DFT results

tetragonal GeO₂, complex formed by a Ga atom occupying a Ge lattice site and a vacant O site (Ga_{Ge}–Va_{O}), charge 0, spin 1/2, about Cs symmetry, nucleus: Ge with 5 O at 1.79 to 1.85 Å, 3.63 Å from the atom with the most spin
functional: DD-PBE0 on HSE06 geometries
remark: this charge is never the stable one
⁷³Ge quadrupolar coupling constant: -25.4 MHz
spin density integrated over the atom's Voronoi cell: 0.063 electrons